Simulation summary

cesium calcium fluoride Cs4CaF6 (#166)
functional: r2SCAN meta-GGA
remark: without LO-TO splitting
highest optical phonon frequency at Γ: 363 1/cm

potassium barium phosphide KBaP (#189)
functional: r2SCAN meta-GGA
remark: without LO-TO splitting
highest optical phonon frequency at Γ: 233 1/cm